| Crystal | Method | Remark | Binding energy [meV/Å²] | Spacing [Å] | Interface dipole [eV] |
|---|---|---|---|---|---|
| MoTeS on Mo0.5W0.5S2 | r²SCAN+rVV10 | - | 17.9 | 3.36 | 0.0631 |
| 1L-PtSTe/1L-GaSe | r²SCAN+rVV10 | - | 13.0 | 3.80 | 0.0112 |
| 1L-MgBr2/1L-ZrS3 | r²SCAN+rVV10 | - | 12.0 | 3.51 | -0.0342 |
| 1L-SnSe2/1L-PdSe2 | r²SCAN+rVV10 | - | 13.9 | 3.27 | 0.0662 |
| In2Se3-oct on GeSe | r²SCAN+rVV10 | unreliable, as it has next to no gap | 18.0 | 3.30 | 0.639 |
| 1L-MoSeS/1L-PtSeS | r²SCAN+rVV10 | - | 16.1 | 3.34 | -0.0377 |
| GeBi2Te4 on PtS2 | r²SCAN+rVV10 | - | 14.8 | 3.44 | -0.173 |
| 1L-PbI2/1L-PtSTe | r²SCAN+rVV10 | - | 10.7 | 3.84 | -0.0354 |
| 1L-MgI2/1L-GeH | r²SCAN+rVV10 | - | 6.88 | 2.91 | -0.0528 |
| 1L-CdBr2/1L-MoSTe | r²SCAN+rVV10 | - | 12.7 | 3.75 | -0.0414 |
| 1L-Sb2Te3/1L-MoTeS | r²SCAN+rVV10 | - | 16.3 | 3.45 | -0.150 |
| GaS on BiI3 | r²SCAN+rVV10 | - | 10.3 | 3.62 | 0.00623 |